Simulation summary

formula  case  functional  remark  result
4H-SiC  vanadium substituting for Si, 4H polytype, charge 0, spin 1/2, on the quasi-cubic site of Si, about Cs symmetry, nucleus: C with 3 Si at 1.87 to 1.88 Å and 1 V at 1.99 Å, 1.99 Å from the atom with the most spin  HSE06  -  ¹³C isotropic hyperfine parameter a_iso -19.8 MHz; axial component b of the carbon-13 hyperfine tensor (A∥ = a + 2b) -0.90 MHz; net unpaired spin inside the atomic Voronoi polyhedron -0.012 electrons; integrated s spin density inside the atomic PAW sphere -0.003 electrons; local p-channel spin population (PAW-sphere projection) -0.017 electrons
diamond (C)  Be_C-Sn_C, charge -1, spin 1/2, about C3v symmetry, nucleus: C with 4 C at 1.52 to 1.57 Å and 1 Be at 2.06 Å, 2.06 Å from the atom with the most spin, mean of 3 alike  r2SCAN on HSE06 geometries  in a test radical the isotropic part was over 25% off the all-electron value  ¹³C isotropic hyperfine parameter a_iso 20.7 MHz; axial component b of the carbon-13 hyperfine tensor (A∥ = a + 2b) 2.07 MHz